Calculated properties

At the PBEsol + Landauer transport level, Ta at the (112̄3)[11̄00] symmetric tilt boundary in hexagonal close-packed Ru (substitutional at Ru site, 1.21 solute atoms/nm²) (remark: the same calculation in r2SCAN missed its lab check on pure metals' clean boundaries; may not be converged) shows an additional specific resistance due to the solute of 0.007 fΩ m², an area-normalized resistance of 0.655 fΩ m², an electron reflection coefficient R (mean) of 53.1 % and an area-normalised Landauer conductance, G/A of 0.8107 ×10¹⁵ S/m².